First-principles data

compound  system  theory  remark  ¹⁷O QCC (C_Q) [MHz]
amorphous InGaZnO4 (cooled at 3 K/ps)  O atom (bonded to 3 Ga; 2.54 Å from the defect) at an O vacancy (charge +2; the missing O was bonded to 2 Ga and 1 Zn; nearest metals Ga at 1.9 Å, Ga at 2.0 Å, Zn at 2.7 Å, Zn at 2.8 Å and Zn at 3.2 Å)  HSE06 on r2SCAN geometries  such values missed their lab check; a learned potential made the glass  5.36